First-principles data

A surface Co atom (bonded to 9 Co, and to Cl of the adsorbate; level with the adsorbate-free surface's top heavy atom; one of 11 alike) beside reacted SnCl4 (split into Sn (on Co) and 4 × Cl (on Co)) on bare (0001)-oriented cobalt surface (areal coverage of 1.19 per square nanometer) was studied in PBEsol ΔSCF on r²SCAN+rVV10 geometries (remark: its lab check passed, but had no case like this; other products may be lower; about the mean of a spin-split line), where its binding energy offset of the cobalt 2p3/2 photoemission peak from the substrate's own peak equals -0.22 eV.